Calculated properties

Crystal  Space group  Case  Functional  Remark  Result
rhombohedral Ti-Ni compound Ti$_{4}$Ni$_{3}$  No. 148  manganese replacing titanium (site 1 of 3), 1-in-16 replacement  PBEsol  -  density of electronic states g(E) within roughly 0.4 eV on either side of the Fermi level 1.209 states/eV per atom
Sc5RhAg4  P4/mmm  -  MACE-MPA-0 (machine-learned potential)  -  G$_{VRH}$ 31.29 GPa; isotropic Young's modulus in the Voigt–Reuss–Hill (VRH) scheme 82.49 GPa; elastic stiffness coefficient c$_{11}$ 99.97 GPa; elastic stiffness coefficient c$_{12}$ 59.84 GPa; elastic stiffness coefficient c$_{13}$ 61.95 GPa; elastic stiffness coefficient c$_{33}$ 114.2 GPa
Ru4GeSi3  P4/mmm  (110) surface, 10.4 Å film  SG4  -  electron work function 4.8 eV
trigonal Ir-Ag-Cu-Al compound IrAg$_{2}$CuAl$_{4}$(11-20) surface  No. 156  film 6.3 angstroms in thickness  PBEsol  doubtful: the cells may differ in a second way, such as a distortion that only some of them made, so their differences needn't come from the stated change  density of electronic states g(E) within roughly 0.2 eV on either side of the Fermi level 0.477 states/eV per atom
monoclinic niobium tungsten platinum silicide NbW$_{2}$Pt$_{2}$Si$_{6}$  No. 8  -  HSE06  -  volume per atom 14 Å3/atom
W2Pd  P4/nmm  -  PET-OMat-S (machine-learned potential)  -  G$_{VRH}$ 81.91 GPa; isotropic Young's modulus in the Voigt–Reuss–Hill (VRH) scheme 221.6 GPa; elastic stiffness coefficient c$_{11}$ 331.4 GPa; elastic stiffness coefficient c$_{12}$ 241.4 GPa; elastic stiffness coefficient c$_{13}$ 191.9 GPa; elastic stiffness coefficient c$_{33}$ 341.0 GPa
Cr4CP3  C2  -  mBEEF  -  calculated electronic band gap 0.0 eV
tetragonal strontium scandium palladium phosphide Sr$_{2}$ScPd$_{7}$P$_{3}$  No. 119  yttrium replacing strontium, 1-in-4 replacement  PBEsol  -  density of electronic states g(E) within roughly 0.4 eV on either side of the Fermi level 0.371 states/eV per atom
rhombohedral Th-Pt compound Th$_{3}$Pt$_{4}$  No. 148  neutral platinum-site vacancy (site 2 of 3), 28-atom supercell  r2SCAN  -  density of electronic states g(E) within roughly 0.4 eV on either side of the Fermi level 0.634 states/eV per atom
delafossite ScCuO2  R-3m  Bi substituting for Cu, 1 in 7  r2SCAN  -  net spin magnetic moment per cell 2 Bohr magnetons
monoclinic N$_{5}$S$_{5}$Cl  No. 15  phosphorus replacing nitrogen (site 1 of 3), 1-in-20 replacement  rVV10  -  calculated largest gap near E$_{F}$ 1.238 eV; calculated electronic gap between occupied and empty levels 1.238 eV
tetragonal LaMo$_{2}$Si$_{2}$C  No. 123  -  OFR2  -  density of electronic states g(E) within roughly 0.4 eV on either side of the Fermi level 0.504 states/eV per atom